First-principles data

Compound & Symmetry & Method & Average effective mass of holes [m0] \\
\hline
LiSb$_3$O$_8$ & P2$_1$/c, #14 & r2SCAN, averaged at 300 K, over all directions & 8.93 \\
Hf$_3$SnO$_8$ (hafnium tin oxide) & Immm, #71 & r2SCAN, averaged at 300 K, over all directions & 1.96 \\
BaCa2MgCd5AsP5 & P3m1 & r2SCAN, averaged at 300 K, over all directions & 0.58 \\
Zr$_2$GeO$_6$ & Pbcn, #60 & r2SCAN, without spin-orbit coupling, averaged at 300 K, over all directions & 2.29 \\
Y5Si3O12N & P21/m & r2SCAN, averaged at 300 K, over all directions & 10.42 \\
GeMoN$_4$ & R3m, #160 & r2SCAN, without spin-orbit coupling, averaged at 300 K, over all directions & 0.59 \\
BaCd3Sn4P8 & P-4 & r2SCAN, averaged at 300 K, over all directions & 5.54 \\
CdZnInOF5 & Pc & r2SCAN+rVV10, averaged at 300 K & 14.42 \\
CaB3O5(OH) & Pna21 & r2SCAN, averaged at 300 K, over all directions & 9.03 \\
bismuth tungstate (Bi$_2$WO$_6$) & Pbcn, #60 & r2SCAN, without spin-orbit coupling, averaged at 300 K, over all directions & 3.60 \\
Bi$_2$HfO$_4$Se & P2$_1$/c, #14 & r2SCAN+rVV10, averaged at 300 K & 0.85 \\
ScRhO$_3$ (scandium rhodium oxide) & R3c, #161 & r2SCAN+rVV10, without spin-orbit coupling, averaged at 300 K, over all directions & 4.09 \\
LiZnInAsP & Pmm2, #25 & r2SCAN, without spin-orbit coupling, averaged at 300 K & 0.25 \\
Mg2CdS3 & Cmc21 & r2SCAN, averaged at 300 K, over all directions & 1.89 \\
ScInS2 & R-3m & r2SCAN+rVV10, without spin-orbit coupling, averaged at 300 K, over all directions & 0.30 \\
NaBiSe$_2$ (sodium bismuth selenide) & C2/c, #15 & r2SCAN+rVV10, without spin-orbit coupling, averaged at 300 K, over all directions & 0.32 \\
double perovskite Sr$_2$AlSbO$_6$ & - & r2SCAN, averaged at 300 K, over all directions & 1.71 \\
Ca$_2$PbS$_3$ (calcium lead sulfide) & P$\bar{3}$m1, #164 & r2SCAN+rVV10, averaged at 300 K & 0.72 \\
KSbO$_{5}$H$_{4}$ & P4/m, no. 83 & r2SCAN, averaged at 300 K, over all directions & 5.35 \\